MACE-MPA-0 (machine-learned potential) predicts that InTeZr [#129] (remark: doubtful: it relaxed to a cell whose proportions differ from the given one's by over 8%) has an elastic modulus C11 of 45.89 GPa, an elastic modulus C12 of 75.49 GPa, an elastic modulus C13 of 25.98 GPa, an elastic modulus C33 of 48.00 GPa and an elastic modulus C44 of -9.58 GPa.